Simulation summary

crystal & space group & method & remark & result \\
\hline
orthorhombic AgCuIn$_{2}$Bi$_{2}$ & F222 & r2SCAN meta-GGA & - & electronic density of states near the Fermi level (within about 0.2 eV) 0.372 states/eV per atom \\
tetragonal Nb$_{3}$IrNi$_{2}$ & P4/mmm & DFT (PBEsol) & - & bulk elastic modulus 227 GPa \\
Y3ZnCu2 & P4/mmm & HSE06 hybrid DFT & - & volume per atom 21.9 Å3/atom \\
Ni2GeSi & Pmc21 & DFT (PBEsol) & - & bulk elastic modulus 170 GPa \\
rhombohedral ordered Mg$_{0.5}$Zn$_{0.5}$S$_{0.5}$Se$_{0.5}$ & R3m & DFT (PBEsol) & - & volume per atom 22.5 Å3/atom \\
monoclinic Rb$_{2}$PdF$_{2}$IBr & Pm & r2SCAN+D3(BJ) & doubtful & average high-frequency dielectric constant 3.429; polarization-averaged long-wavelength refractive index 1.852 \\
SrScNiAs2 & I-4m2 & r2SCAN meta-GGA & - & density 5.228 g/cc; mean distance to the closest neighbouring atom 2.720 Å; unit-cell edge length a 4.075 Å; c-axis length 13.05 Å; average Sc-site bond length (4 nearest neighbors) 2.563 Å \\
Zn2Pt5Cu & I4/mmm & PET-OMAD-S (machine-learned potential) & - & isotropic shear modulus μ (Hill approximation) 63.12 GPa; polycrystalline Young's modulus (Hill) 172.1 GPa; elastic stiffness constant C$_{11}$ 298.7 GPa; elastic stiffness constant C$_{12}$ 134.0 GPa; elastic stiffness constant C$_{13}$ 194.2 GPa; elastic stiffness constant C$_{33}$ 244.1 GPa \\